NbPd$_7$ (I4/mmm) / DFT-r2SCAN / net spin moment: 0.00 μB/atom
Sn4As3 (R-3m) / r2SCAN+rVV10, from the Fermi surface / average unscreened plasma frequency: 5.08 eV
K3Nb(O2)4 (I-42m) / DFT-HSE06 / calculated direct band gap: 4.77 eV
BaSnGe$_3$O$_9$ (P$\bar{6}$c2) / DFT-r2SCAN / formation energy: -2.09 eV/atom
Cd$_3$Zn$_2$TeSe$_4$ (Imm2) / r2SCAN+rVV10 / density: 5.64 g/cm^3 / ΔE vs. competing phases: 29 meV/atom / atomization energy per atom: 2.76 eV/atom
full-Heusler Ni2HfSn (Fm-3m), wavelength: 555, thickness: 200 / DFT-PBEsol / CIE 1976 colour parameter b*: -2 / CIELAB chroma C*$_{ab}$: 4 / solar absorptance of a flat surface: 51 % / visible light transmission (VLT) at 200 nm film thickness: 0.00 % / width of the energy window where the principal components of Re ε differ in sign: 0.00 eV / variation of reflectance R with polarisation at 555 nm: 0 points
half-Heusler TiPtGe / DFT-r2SCAN / calculated bandgap energy: 1.09 eV
AcRh$_2$Sn$_2$(112) surface (P4/nmm) / DFT-r2SCAN / work function φ: 3.76 eV
Sc$_3$SiSe$_2$ (C2/c) / DFT-r2SCAN / volume: 20.5 Å3/atom
HfZr$_2$Cu (Cmcm) / Meep, on r2SCAN / extinction ratio of the wire grid at 365 nm: 25.5 dB / WGP transmittance at 365 nm: 67 %
hawleyite (cadmium(II) sulfide), (110) surface plane / r2SCAN+rVV10 / ionization energy: 6.27 eV [experiment: CdS (phase not stated): ionisation energy 6.7 eV (single crystal, (110) face, 1x1 surface)]
Si$_2$Te (P2/c), temperature: 300 / Boltzmann equation in r2SCAN+rVV10 (remark: without scattering by electrons) / mean κ$_{lat}$ at T = 300 K obtained by solving the phonon Boltzmann equation with r2SCAN force constants: 7.68 W/(m·K) / vdW-corrected r2SCAN phonon thermal conductivity κ$_{ph}$ in the direction of poorest heat conduction at 300 K: 1.08 W/(m·K) / highest-to-lowest directional ratio of lattice thermal conductivity κ$_l$ at 300 K obtained by solving the BTE with r2SCAN force constants: 14.27
La$_{12}$Co$_5$Ru (C2/m) / linear response in r2SCAN / total EPC strength: 1.65
Sc3NbO (Pm-3m) / DFT-r2SCAN / largest site-resolved magnetic moment: 0.60 μB / magnetic polarization J: 0.14 T / spin polarization ratio at the Fermi energy (absolute value): 45 % / FM stabilisation energy against the most favourable competing order: 25 meV per magnetic atom
La2MnPd9 (P4/mmm) / DFT-r2SCAN (remark: the magnetic order is undecided) / net spin moment: 0.00 μB/atom
Mg$_7$SiN$_6$ (Ibam) / DFT-r2SCAN / lattice thermal conductivity along the a axis at 300 K from the Boltzmann transport equation with r2SCAN: 9.10 W/(m·K) / lattice contribution to the thermal conductivity along b at 300 K (Boltzmann transport, r2SCAN meta-GGA): 9.26 W/(m·K) / c-axis lattice thermal conductivity at 300 K from the Boltzmann transport equation with r2SCAN: 7.38 W/(m·K) / thermal-conductivity-weighted median phonon mean free path at 300 K from r2SCAN BTE calculations: 54.8 nm / isotopically pure average lattice thermal conductivity at 300 K (r2SCAN, BTE): 8.68 W/(m·K) / four-phonon contribution to the total scattering rate of heat-carrying phonons at 300 K (BTE, r2SCAN): 6.4 %